crystal & space group & system & theory & result \\
\hline
SrPd$_{2}$InSn & #129 & - & PBEsol & unit-cell parameter a 4.606 Å; c 10.74 Å; crystal density 7.785 g/cm3; mean nearest-neighbour (NN) spacing 2.814 Å; shortest interatomic distance d$_{min}$ 2.618 Å \\
LaZnIn & #186 & Hg-on-In substitution, 1/8 substitution & r²SCAN & unit-cell parameter a 4.761 Å; c 7.872 Å; ⟨d⟩ from the doped site to its 3 NNs 2.801 Å; relative change in volume per atom -0.173 % \\
TaSn$_{3}$S$_{7}$Se & #156 & Sb-on-Ta substitution, 1/4 substitution & r2SCAN+D3(BJ) & unit-cell parameter a 3.651 Å; c 23.77 Å; ⟨d⟩ from the doped site to its 6 NNs 2.637 Å; relative change in volume per atom 1.853 % \\
SnGe$_{3}$ & #25 & - & r²SCAN & unit-cell parameter a 4.154 Å; unit cell dimension b 6.853 Å; c 7.236 Å \\